| Formula | Case | Method | Remark | Minimum adsorbate–substrate bond length d(I–Cu) [Å] | d$_{max}$(I–Cu) to the surface [Å] | Vertical distance above the highest heavy atom of the adsorbate-free surface [Å] |
|---|---|---|---|---|---|---|
| bare Cu(111) | I atom (bonded to 3 Cu of the surface; one of 4 alike) of reacted SnI4 (split into I2Sn (on Cu) and 2 × I (on Cu)), coverage 1.14 per nm² | r2SCAN+rVV10 | other products may be lower | 2.72 | 2.74 | 2.3 |